Simulation summary

Q: What does HSE06 hybrid DFT give for BiK2Na (space group Fm-3m, no. 225)?
A: The calculated E_g^dir is 0.27 eV.

Q: What does HSE06+D3 give for Hf2N2IBr (space group Pmm2)?
A: The calculated bandgap is 2.80 eV.

Task: estimate the HSE06 hybrid DFT result for Hg2WO4 (mercurous tungstate) (space group C2/c, no. 15).
Answer: calculated bandgap 2.71 eV

Q: What does r2SCAN meta-GGA give for SrCaRh4 (space group F-43m)?
A: The electron-phonon resistivity at 300 K is 94.2 micro-ohm cm.